Computed values

1. monoclinic hafnium oxide in P2_1/c, Mg_Hf–V_O, O site type: 3 × Hf at mean 2.08 Å, spin polarization 0 μB at q = 0 and 1 μB at q = -1, metastable minimum used for q = 0: hybrid DFT (HSE06) (remark: the host also self-traps holes; such energies were too low in their lab check) Eem^vert (h⁺ capture, initial q = -1) 3.21 eV, Franck-Condon photoionization energy for hole release from charge 0 5.58 eV